HfTi3O8 (space group C222, #21) was studied in DFT-PBEsol, where its volume equals 12.0 Å³ per atom.

Within DFT (r2SCAN), Li4NiF7 (space group Pmn21, #31) is found to have a net magnetic moment of 0.00 μB per atom.

Within DFT-PBEsol, SnGe5Si2 (space group P3m1) (P3m1 order with 40% unlike pairs) is found to have a volume of 23.4 Å³ per atom.

Ca (space group Im-3m) was studied in DFT-PBEsol, where its density of states within about 0.2 eV of the Fermi level equals 1.543 states/eV per atom, its elastic constant C11 equals 13.81 GPa, its elastic constant C12 equals 17.73 GPa and its elastic constant C44 equals 11.71 GPa.

Within DFT-PBEsol, Li2CoGeO4 (space group P2/m, #10) (+2% uniaxial strain along [010]) (remark: doubtful) is found to have a density of states within about 0.2 eV of the Fermi level of 0.377 states/eV per atom.

ScGaN2 (space group R-3m, #166) was studied in revPBE, where its computed smallest direct gap equals 2.573 eV.

MgCdZn2O4 (space group R3m, #160) (+1.5% biaxial strain in the (0001) plane) was studied in DFT-PBE, where its strain normal to the (0001) plane equals -1.100 %.

CsLuTi2O6 (space group Amm2, #38) (at 4.5 GPa) was studied in mBJ, where its hole mass (harmonic mean over directions) equals 1.661 m_e.

Within DFT-PBEsol, Sc3BAlN5 (space group Cm, #8) is found to have a density of 3.903 g/cm³, a mean distance to the nearest neighbour of 1.869 Å, a lattice constant a of 10.79 Å, a lattice constant b of 2.971 Å, a lattice constant c of 7.565 Å and a β of the conventional cell of 121.6 °.

Cr6CdGe (space group Pm-3, #200) (+1.6% biaxial strain in the (001) plane, other dimensions held) was studied in DFT-PBEsol, where its computed band gap equals 0.00 eV.

Within DFT (LDA), BVO4 (space group Cmmm) is found to have a formation energy of -2.25 eV per atom.

Within AM05, Na3VO4 (space group I-42m, #121) (at 4 GPa) is found to have a volume of 14.2 Å³ per atom.